Simulation summary

compound; space group; system; functional; result
Co4Zn; I4/m; at 12 GPa; DFT-PBEsol; lowest optical phonon at the zone centre (negative if imaginary) 197.0 cm⁻¹
Cd3HgSTe3; P3m1; -; DFT-r2SCAN; "lowest optical phonon at the zone centre (negative if imaginary) 19.21 cm⁻¹; mean lattice thermal conductivity at 300 K 1.412 W/(m K); lattice thermal conductivity across the c axis at 300 K 1.562 W/(m K); lattice thermal conductivity along the c axis at 300 K 1.112 W/(m K); mean lattice thermal conductivity at 300 K with a single isotope of each element 1.423 W/(m K)"